Computed values

C15H12MoN2O6 (P-1) by r2SCAN+rVV10 -> avg. Bader vol. (N) 12.9 Å^3, avg. Bader vol. (H) 6.0 Å^3, avg. Bader vol. (Mo) 9.5 Å^3, avg. Bader vol. (C) 9.6 Å^3, avg. Bader vol. (O) 16.1 Å^3
strontium iron molybdenum oxide (C2/m) by r2SCAN+U -> avg. Bader vol. (Sr) 15.7 Å^3, avg. Bader vol. (Fe) 7.4 Å^3, avg. Bader vol. (Mo) 8.9 Å^3, avg. Bader vol. (O) 12.6 Å^3